Calculated properties

According to Boltzmann equation in r2SCAN, Na2LaAg(BO3)2 (space group P21/c, #14) has a mode-averaged phonon linewidth normalized by frequency at 300 K with the r2SCAN meta-GGA of 10.0 %.
At the Boltzmann equation in r2SCAN level, CdZn4O5 (space group P-4m2) (temperature: 300) shows a mode-averaged phonon linewidth normalized by frequency at 300 K with the r2SCAN meta-GGA of 1.1 % and an off-diagonal fraction κOD/κL at 300 K (BTE, r2SCAN) of 16.55 %.
According to Boltzmann equation in r2SCAN, RbAuAl2Te4 (space group C2/c) (temperature: 300) has a mode-averaged phonon linewidth normalized by frequency at 300 K with the r2SCAN meta-GGA of 4.6 % and a r2SCAN coherence fraction κC/(κP + κC) at 300 K of 54 %.